When a free-standing (100) film of 6 cation layers cut from polar orthorhombic (Pca21) Hf0.5Zr0.5O2 (polar axis c, Hf and Zr in alternate planes, at +3% biaxial strain, bare) is calculated with r²SCAN+rVV10 (remark: not checked against measurements; it may have no barrier to the lower form; only metastable; the k-mesh can miss a band edge), the electron affinity E_vac − EC on the side with positive bound polarization charge is 3.05 eV.